AlF3 (amorphous), ligand transfer F* + AlH(CH3)2 → H* + AlF(CH3)2, which hands H to a top Al atom (originally bonded to 5 F), 1.39 nm^2 surface supercell by r2SCAN+rVV10 (remark: one site of one small amorphous model) -> equilibrium length of the newly formed H-Al bond in the optimized product structure 1.55 Å